| compound | symmetry | system | functional | calculated VBM–CBM gap [eV] | experimental value |
|---|---|---|---|---|---|
| LaNi2P2 | I4/mmm | on the lattice of ZrNi2P2 | HSE06 hybrid DFT | 0.0 | - |
| ordered In0.4Ga0.4Al0.2Sb | No. 119 | - | DFT-LDA | 0.0 | - |
| HgZn2SeTe2 | No. 44 | - | HISS | 1.4 | - |
| Zr3PtSe8 | No. 164 | P = 3 GPa | HSE06+D3(BJ) | 0.0 | - |
| TiZrSnS6 | No. 8 | (001) biaxial strain, ε = +0.8% | HSE06+D3(BJ) | 1.1 | - |
| RhAl3S6 | No. 148 | +1.6% strain along [0001], no Poisson relaxation | DD-RSH-CAM | 2.1 | - |
| MgSnAsP | No. 24 | using the MgGeAsP cell parameters | HSE06 hybrid DFT | 1.7 | - |
| beta-Si3N4 | - | (0001) biaxial strain, ε = +1% | TM | 4.5 | unstrained Si3N4 (amorphous): band gap = 4.8 eV (photoelectron spectroscopy) |